Compound & Space group & Case & Method & Calculated energy gap [eV] \\
\hline
ordered AlAs$_{0.5}$Sb$_{0.5}$ & P$\bar{4}$m2 & biaxial ε$_∥$ = -1.2%, (001) plane & PBEsol & 0.62 \\